DFT results

compound  case  theory  remark  ⟨ΔE_centroid⟩ (O K-edge XAS, same atom with defect minus without, mean over 16 sites) [eV]  first-moment (centroid) shift ΔE of the O K-edge absorption versus the same atom in the defect-free host, lowest of 16 sites [eV]  ΔE_centroid (O K-edge XAS, same atom with defect minus without, max over 16 sites) [eV]  O K-edge XAS centroid shift std. dev. (1σ, 16 sites) [eV]  first-moment (centroid) shift ΔE of the O K-edge absorption versus the same atom in the defect-free host, mean for the 3 sites coordinated to 1 In and 2 Ga [eV]  shift of the centroid of the O K-edge absorption (relative to the same atom without the defect, mean over the 4 sites where it's bonded to 1 In, 1 Ga and 2 Zn) [eV]
amorphous InGaZnO4 (cooled at 270 K/ps)  O atom (of those within 4 Å) whose 1s level changes most at an O vacancy (charge +2)  LAK with a full core hole on r2SCAN geometries  such values missed their lab check; a learned potential made the glass; some sites aren't minima in HSE06; some sites include a lasting rearrangement of the glass  -0.02  -0.49  0.31  0.22  -0.15  -0.07